First-principles data

Crystal & Functional & Result \\
\hline
P-for-Si substitution in layer 1 of a-Ti$_{0.33}$(Si,Ge)0.67/Si$_{0.5}$Ge$_{0.5}$ interface sample 2 (site 1, NN: 2 Ge + 2 Si) & r2SCAN (VASP, relaxed, k points: 4) & segregation energy relative to the bulk -0.93 eV; Φ$_{Bn}$ shift -0.233 eV; dopant-induced volume change -1.36 Å3 \\
Ga for Ge in the film (site 15, with 6 Ti, 1 Ge and 1 Si as neighbours) at a contact of amorphous Ti0.50(Si,Ge)0.50 on Si0.5Ge0.5, wide sample 3 & r2SCAN (VASP, relaxed) & segregation energy relative to the bulk -0.2 eV; Φ$_{Bn}$ shift 0.000 eV; dopant-induced volume change -0.799 Å3 \\
B for Si in plane 2 (site 1, with 4 Si as neighbours) at a contact of amorphous Ti0.50Si0.50 on Si, sample 26 & HSE06 + SOC & segregation energy relative to the bulk -0.83 eV; Φ$_{Bn}$ shift 0.162 eV \\
phosphorus impurity occupying silicon site 8 in plane 4, surrounded by 4 Si, at an amorphous Ti$_{0.50}$Si$_{0.50}$ contact on silicon (wide sample 1) & HSE06 (VASP, unrelaxed) & segregation energy relative to the bulk -0.26 eV; Φ$_{Bn}$ shift -0.362 eV \\
substitutional Sn on Si site 1 (3 Ti and 3 Si neighbors) in layer 1 of the a-Ti$_{0.50}$Si$_{0.50}$/Si interface (sample 7) & r2SCAN (VASP, relaxed) & segregation energy relative to the bulk -0.46 eV; Φ$_{Bn}$ shift -0.037 eV; dopant-induced volume change 8.12 Å3 \\
Sb substituting for Ge in the film of an amorphous Ti$_{0.33}$(Si,Ge)0.67 contact on Si$_{0.5}$Ge$_{0.5}$ (site 1, 1 Ti and 4 Ge neighbors, sample 2) & r2SCAN (VASP, unrelaxed, k points: 4, spin orbit: False) & segregation energy relative to the bulk -1.24 eV; Φ$_{Bn}$ shift -0.188 eV \\
Al for Si in plane 1 (site 5, with 2 Ti and 3 Si as neighbours) at a contact of amorphous Ti0.50Si0.50 on Si, wide sample 9 & r2SCAN (VASP, relaxed, k points: 3) & segregation energy relative to the bulk -1.39 eV; Φ$_{Bn}$ shift 0.022 eV; dopant-induced volume change 10.8 Å3 \\
In for Ge in plane 3 (site 3, with 2 Ge and 2 Si as neighbours) at a contact of amorphous Ti0.50(Si,Ge)0.50 on Si0.5Ge0.5, sample 10 & r2SCAN (VASP, relaxed) & segregation energy relative to the bulk -0.52 eV; Φ$_{Bn}$ shift 0.319 eV; dopant-induced volume change 0.401 Å3 \\